crystal & symmetry & system & theory & remark & result \\
\hline
reduced-density amorphous InGaZnO4 (ρ = 4.75 g cm⁻³) & - & O atom (bonded to 2 Ga and 1 Zn at 1.83 to 1.95 Å), non-defective cell, melt-quench realization 8 & r2SCAN & such values missed their lab check; a learned potential made the glass; the sign means little, as η is near 1 & oxygen-17 quadrupolar coupling C_Q -5.07 MHz; electric field gradient asymmetry parameter 0.91 \\
boron-doped wurtzite AlN (8.33% of cation sites) & - & biaxially strained (+3%) (0001) film, single Al44B4N48 SQS, coherent polarization reversal through the layered hexagonal phase & r2SCAN & the same calculation in r2SCAN+rVV10 missed its lab check; real films switch at far lower fields & theoretical intrinsic coercivity from the steepest slope of the polarization-reversal path, forward 25.6 MV/cm; ideal coercive field from the steepest point of the switching energy profile, backward 25.7 MV/cm \\
B in place of one Si atom 5.4 Å below the Si-terminated C49-TiSi2(021) surface & - & axes a < c < b & rev-vdW-DF2 & the real surface would probably be partly covered by its own adatoms & h_B above the clean-surface top atomic plane -5.35 Å; shift of B from its lattice site 0.29 Å; nearest B–Si separation 2.07 Å; partial charge on B from Bader analysis -1.37 e; maximum relaxation distance of any host atom 0.21 Å \\
α-AlF3(01-12) with one added AlF3 unit & - & reaction Al* + 3 F* + 2 Al(CH3)3(g) → 3 AlF(CH3)2(g) at the added Al atom (originally bonded to 5 F), 1.92 nm² cell & rev-vdW-DF2//r2SCAN+rVV10 & r2SCAN+rVV10 missed its lab check on which materials etch & net reaction energy per atom removed 2.28 eV \\
amorphous phase of In-Ga-Zn-O with 2:1:3 cation stoichiometry & - & Zn atom (bonded to 4 O at 1.96 to 2.05 Å) (the higher in coupling of 2 such), non-defective cell, melt-quench realization 2 & LAK on r2SCAN geometries & such values missed their lab check; a learned potential made the glass & ⁶⁷Zn C_Q 13.3 MHz \\
clean Mo(110) & - & Mo(CO)6 adsorbed on a full inhibitor layer of hexafluoroacetylacetone (enol) (bound by Hhfac → C5HO2F6* + ½ H2; 2.6 per nm²), less one molecule per cell,, 1.54 nm² supercell & r2SCAN+rVV10 & - & minimum interatomic distance between O of the adsorbed molecule and Mo of the substrate surface 2.26 Å; precursor Mo height above the top non-hydrogen atom of the undisturbed layer 1.0 Å; Bader charge of the adsorbate -0.02 e \\
decomposition of surface-bound CH3CH2CH2CH3 to surface-bound CH3CH2CH2CH2 and hydrogen adatom on Ru(0001) & - & - & RPBE//rev-vdW-DF2 & - & energy of the activated complex relative to the reactant in the gas phase 1.31 eV \\
gas-phase reaction AlH2F → AlHF + H & - & - & ωB97M-V//PBE0-D3(BJ) & not checked against measurements & enthalpy of bond dissociation at 298 K 358.6 kJ mol⁻¹; reaction Gibbs free energy at 298 K and 1 bar 323 kJ mol⁻¹; reaction Gibbs free energy at 500 K and 1 bar 298 kJ mol⁻¹; reaction Gibbs free energy at 700 K and 1 bar 273 kJ mol⁻¹ \\
reaction between surface-bound MoO(OH)Br2 and one hydrogen adatom that leaves MoOBr2 and H2O adsorbed on the Si-terminated (10-11) face of hexagonal MoSi2 & - & - & rev-vdW-DF2 & this method missed its lab check; only an estimate, as no saddle converged & barrier height from the separately adsorbed reactants 1.21 eV \\
otherwise clean Si(001)-2×1 & - & reaction F* + H* → HF(g) (recombinative desorption) at the two atoms of one dimer (Si-F and Ge-H), 2.36 nm² supercell & RPBE//r2SCAN+rVV10 & r2SCAN+rVV10 missed its lab check on barriers & activation energy 2.22 eV; reverse activation energy relative to the adsorbed products 0.20 eV; effective barrier with desorption included (largest climb from any state to a later one along the reaction path) 2.22 eV \\
MeCHO adsorbed on bare RuO2(110) & - & intact molecule, surface coverage 0.85 nm^-2 & vdW-DF2 & - & shortest adsorbate–surface O–Ru distance 1.99 Å \\
Mo(110)/a-Al2O3/Mo(110) (+6.2 O/nm²) & - & O atom (bonded to 4 Al at 1.82 to 2.14 Å; 4.4 Å into the amorphous Al2O3 from the electrode's outer plane) in a stack & LAK ΔSCF on r2SCAN geometries & atoms' shifts narrowly missed their lab check; one small model of the interface; the stack has a lower, rebuilt form; the oxide's binding energies are probably too high & Fermi-level-referenced O 1s binding energy (calibrated with one measured line) 533.13 eV \\
MoH(NH2)Cp2 adsorbed on Mo/N-terminated β-Mo2N(001) & - & - & rev-vdW-DF2 & this method missed its lab check; some starts fell apart, so it may be short-lived & E_f (vs. Mo(s), CH4(g), NH3(g), H2(g)) 7.60 eV \\
gas-phase dissociation Si(iPr)Cl3⁺ → Si(iPr)Cl2⁺ + Cl & - & - & ωB97M-V//ωB97X-D3(BJ) & not checked against measurements & ΔE of dissociation at 0 K 2.14 eV \\
cyclo[C(CH2CH3)CH2CH2CH2CH2]* → cyclo[C(CH2CH3)CH2CH2CH2CH]* + H* on the Al-terminated (100) surface of RuAl & - & - & rev-vdW-DF2 & - & breaking C-H bond distance at the TS 1.85 Å; magnitude of the TS imaginary frequency with the slab atoms held fixed 439 cm⁻¹; net QTAIM charge on the adsorbate in the transition state -0.90 e; zero-point energy correction to the forward activation energy -0.13 eV \\
orthorhombic nickel monosilicide & Pnma, orthorhombic & structure type MnP, lattice parameters b < a < c, [110] tensile test under uniaxial stress conditions & RPBE & not checked against measurements; not well converged with the k-mesh, so an early peak may not be real & ε_eng at peak tensile stress 15 % \\
SiF3* → SiF2* + F* on the Si-terminated NbSi2(10-12) surface & - & - & r2SCAN+rVV10//rev-vdW-DF2 & not checked against measurements & ΔE_rxn (species adsorbed separately) 0.26 eV \\
gaseous SnFI & - & name: fluoroiodotin & ωB97M-V//ωB97X-D3(BJ) & - & lowest-energy spin multiplicity 1 \\
amorphous Si40O70 cell representing SiOₓ at x = 1.75 & - & one H2 molecule, at the bottleneck of one simulation cell, within a ring of 8 Si and 7 O, centered 2.19 Å from the nearest atom of the unperturbed glass, shortest contact H···O 2.22 Å & PBE0-D3(BJ) on r2SCAN+rVV10 geometries & not checked against measurements; the glass is a bond-switching model & percolation barrier for permeation through the glass, measured from the free gas 0.34 eV; bottleneck energy of the easiest diffusion path through the glass, relative to the most stable site 0.49 eV \\
monoclinic hafnium zirconate & Pc, monoclinic & (V_{O} + H_{i}) complex, chemically ordered alloy, most stable configuration at every charge state & HSE06 & the supercell may bias an open shell's anisotropy; a charge isn't stable at this strain; not checked against measurements & ε(-2/-3) − E_VBM at +2% biaxial (001) strain 5.340 eV \\
Si2Cl6 adsorbed on the hydroxylated bixbyite Y2O3 (111) surface (3.1 bridging OH nm⁻²) & - & coverage 0.52 per nm², reacted: split into Si2Cl5 (on O and Y) and Cl (on Y), 1 Si-Cl bond opened & RPBE-D3//r2SCAN+rVV10 & not checked against measurements; other products may be lower & adsorption energy of the reacted state relative to the gas-phase molecule (negative if exothermic) -4.16 eV \\
theta-aluminum(III) oxide & C2/m, monoclinic & (Ga_{Al} + V_{Al}) complex, at the lowest point of the migration energy curve & r2SCAN & a rival form or path lies close; not checked against measurements & defect relaxation volume in charge state -3 at E_F = E_VBM 4.6 Å³; ΔV_rel (q = -3, E_F = E_C) -17.0 Å³ \\
hydrogen-passivated silicon (001) 2×1 surface with one buried C atom just under the reaction site & - & reaction Si3H8(g) + H* → SiH3* + Si2H6(g) (exchange with a surface group; the molecule's Si atom gives one of its own H atoms to the leaving group, and takes the surface's) at a surface Si atom, 2.36 nm² surface cell & r2SCAN+rVV10 & the saddle covers only part of the step & zero-point energy correction to the activation energy from the adsorbed state -0.08 eV; zero-point energy correction to the transition-state energy relative to the separated reactants -0.05 eV \\
N at the Σ9 symmetric tilt GB in fcc Ir with boundary plane (221) and tilt axis [1-10] & - & interstitial occupancy, solute areal density of 2.25×10¹⁴ cm⁻² & PBEsol+SOC + Landauer transport & the same calculation in r2SCAN missed its lab check on pure metals' clean boundaries; may not be converged & excess specific resistance relative to the clean boundary 0.033 fΩ m²; RA 0.705 fΩ m²; mean electron reflectivity 56.9 %; Landauer conductance per unit cross-sectional area 0.8069 ×10¹⁵ S/m² \\